Simulation summary

DFT-PBEsol predicts that Br1 Cs1 I6 [#12] has a volume of 46.0 Å³ per atom.

DFT (LDA) gives Ag2 Hf1 Rb2 Se4 [#21] a volume of 27.2 Å³ per atom.

r²SCAN+rVV10 gives Na1 O6 Sn2 Y1 [#123] a volume of 12.7 Å³ per atom.

r²SCAN+D3(BJ) predicts that Cl1 La1 Se1 [#59] has a volume of 29.3 Å³ per atom.